Calculated properties

Task: estimate the LDA on r2SCAN+rVV10 geometries result for a freestanding ZrO2 membrane with (011) faces and 8 cation layers, derived from the centrosymmetric Pbcn polymorph (indexed on a 5.0 × 5.6 × 5.2 Å cell, with 3 H2O taken up on each face per 38 Å² cell) (remark: not checked against measurements; the Pbcn crystal isn't quite a minimum; sensitive to the arrangement of H).
Answer: absolute vacuum-level difference between the two surfaces 0.50 eV